tetragonal BaCaZrTiO6 (space group P4mm) by LAK -> theoretical direct gap Eg,dir 2.693 eV
rhombohedral Mg4Zn3O7 (space group R-3m), -2% biaxial strain in the (0001) plane by PBEsol -> reciprocal of the direction-averaged inverse hole effective mass 1.161 m_0, strain energy 9.206 meV per atom, average in-plane normal stress (+ tensile, − compressive) -7.825 GPa
SnTe (space group Pm-3m), at 4 GPa by MS2 -> near-Fermi-level density of states (DOS, window half-width ≈ 0.2 eV) 0.658 states/eV per atom, mean Fermi speed 8.932 10⁵ m/s
monoclinic NbW2S5Te (space group Cm), -0.5% biaxial strain in the (010) plane by GFN1-xTB (tight binding) -> near-Fermi-level density of states (DOS, window half-width ≈ 0.2 eV) 0.734 states/eV per atom, strain energy 0.370 meV per atom, average in-plane normal stress (+ tensile, − compressive) -0.616 GPa